First-principles data

Hf2 Te2 Ti1 (I4/mmm, tetragonal)
functional: a learned potential, on a structure that the potential relaxed and DFT didn't
volume after relaxation with a machine-learning interatomic potential instead of DFT: 23.71 Å³ per atom
MLIP formation energy (MLIP-relaxed structure, no DFT relaxation): -0.696 eV atom⁻¹
energy relative to competing phases from a machine-learning potential, on a geometry optimized with the potential but not with DFT: 24 meV/atom

N2 Se1 Ti3 (P63/mmc, hexagonal)
functional: r²SCAN
G: 116 GPa
Young's modulus: 292 GPa

KHf2SbS6 (P-31m)
functional: r²SCAN+rVV10
volume: 27.4 Å³ per atom

platinum(IV) oxide (PtO2) (Cmce, orthorhombic)
functional: rev-vdW-DF2
density: 10.21 g/cm³
E_hull (compound itself excluded from the hull): 57 meV/atom
experimental value: PtO2 (phase not stated): density = 10200 kg/m³ (298 K)

N4 Nb1 Ti3 (P63/mmc, hexagonal), spin-orbit: if heavy
functional: phonons alone in r²SCAN, at 300 K
phonon contribution to the electrical resistivity at 300 K: 51.12 uOhm cm
electron λ_mfp (300 K, r2SCAN, any SOC correction applied): 2.4 nm

Ge1 Sn1 Te2 (R3m, rhombohedral), temperature: 300, bands: hse06, carriers: electrons, doping: 19
functional: AMSET without the carriers' screening of phonons (r²SCAN's bands fitted to HSE06's, without spin-orbit coupling)
AMSET thermopower at n = 10¹⁹ cm⁻³ and T = 300 K: -231 μV K⁻¹

K2GeH2 (P-1)
functional: r²SCAN, for the best-conducting or the mean polarisation
interband onset energy (interband ε₂ = 1, best-conducting or average polarisation): 3.45 eV
lowest plasmon energy (best-conducting or mean polarization): 1.61 eV

Ni2Ge (P-62m)
functional: r²SCAN
volume: 11.7 Å³ per atom

Co1 Mn1 O2 (I-42d, tetragonal)
functional: r²SCAN+U
highest zone-centre vibrational wavenumber excluding the longitudinal-optical (LO) shift: 530 cm^-1
strongest IR peak intensity normalized to the sum of all IR intensities: 60 %
maximum IR mode intensity: 1219 km/mol per formula unit
summed intensity of all IR-active modes per unit volume: 40.77 km/mol per Å³
frequency ω of the phonon with the highest infrared intensity: 416 cm^-1

Br2 Ge2 O1 Rb4 S7 Sb2 (P1, triclinic)
functional: vdW-DF-cx
density: 3.64 g/cm³
E_hull (compound itself excluded from the hull): 45 meV/atom

La1 O3 Sr2 (I4/mmm, tetragonal)
functional: r²SCAN+rVV10
ΔR between polarizations at 633 nm: 9 points
mean interband contribution to Im ε between 800 and 2500 nm: 1.3
mean absorption cross section per unit volume of a small sphere in water at wavelengths from 700 to 1350 nm: 44.5 μm² per μm³
mean absorption cross section per unit volume of a small sphere in water at wavelengths from 400 to 700 nm: 13.0 μm² per μm³

As4 Li1 Y3 Zn1 (R3m, rhombohedral)
functional: r²SCAN+rVV10
magnetization M: 0.00 Bohr magnetons per atom

CaAlGeCl7 (P3), gap: G0W0
functional: the Bethe-Salpeter equation (on r²SCAN's bands)
Bethe-Salpeter binding energy E_b of the first singlet exciton: 2.023 eV
first bright exciton energy above S_1: 0.000 meV
splitting between the lowest singlet and the first non-dark singlet: 0.000 meV
total oscillator strength f_tot of the first bright exciton: 1.53 per nm³
oscillator strength of the first bright exciton along its strongest polarization direction: 2.3 per nm³
E(S_1) − E(T_1): 1226.1 meV

sodium hafnate (Na2HfO3) (C2/m, monoclinic)
functional: r²SCAN
volume: 12.2 Å³ per atom

Cd1 Hg1 S2 (I-42d, tetragonal), temperature: 300, grain: 50
functional: Boltzmann equation in PET-MAD, on a structure that the potential relaxed and DFT didn't
isotropic average of the lattice thermal conductivity κ_l at 300 K from MLP-based BTE calculations: 0.62 W m⁻¹ K⁻¹
lattice contribution to the thermal conductivity at 300 K, maximum over all directions (Boltzmann transport, machine-learnt potential): 0.66 W m⁻¹ K⁻¹
κ_L along the lowest-κ direction at 300 K (MLIP, BTE): 0.60 W m⁻¹ K⁻¹
ratio of maximum to minimum directional lattice thermal conductivity at 300 K from the Boltzmann transport equation with a machine learning interatomic potential: 1.10
isotropic average of κ_l at 300 K in the absence of isotopic disorder (MLFF-based Boltzmann transport calculation): 0.62 W m⁻¹ K⁻¹
mean frequency-normalised phonon linewidth at 300 K from MLIP-based Boltzmann transport: 6.47 %

zinc diarsenide (ZnAs2) (P21/c, monoclinic), (100) slab
functional: r²SCAN
ionisation energy: 4.56 eV

Ga1 N4 P1 Si1 (I212121, orthorhombic)
functional: r²SCAN
density: 4.42 g/cm³
E_hull (compound itself excluded from the hull): 102 meV/atom
cohesive energy (E_coh): 5.05 eV atom⁻¹

gold monosulfide (AuS) (Imma, orthorhombic)
functional: r²SCAN
volume: 29.1 Å³ per atom

Nd2BiO2 (P-3m1)
functional: r²SCAN+rVV10
ħω_p,max − ħω_p,min: 4.02 eV

Nb1 O8 V3 (Cm, monoclinic)
functional: r²SCAN+U
remark: without scattering by spins
lattice thermal conductivity along the a axis at 300 K from the Boltzmann transport equation with r2SCAN+U: 5.28 W m⁻¹ K⁻¹
lattice contribution to the thermal conductivity along b at 300 K (Peierls–Boltzmann equation, r2SCAN with a Hubbard U correction): 8.60 W m⁻¹ K⁻¹
lattice thermal conductivity along the c axis at 300 K (BTE, r2SCAN+U): 5.46 W m⁻¹ K⁻¹
lattice thermal conductivity along the most conductive direction at 300 K (BTE, r2SCAN+U): 8.60 W m⁻¹ K⁻¹
average κ_L at 300 K without isotope scattering (r2SCAN+U, phonon BTE): 6.48 W m⁻¹ K⁻¹

Ba3 O7 Ti2 (Fmm2, orthorhombic)
functional: r²SCAN
bulk modulus K: 101 GPa

Ga7AsN6 (R3)
functional: r²SCAN
bulk modulus K: 165 GPa

In14 Mg3 N24 Sn3 Y4 (P3, trigonal)
functional: r²SCAN
G: 58 GPa
Young's modulus: 152 GPa

In4 Ru2 Sn1 Zn1 (P42/m, tetragonal)
functional: HSE
calculated E_g (direct): 0.90 eV
density: 8.15 g/cm³
E_hull (compound itself excluded from the hull): 5 meV/atom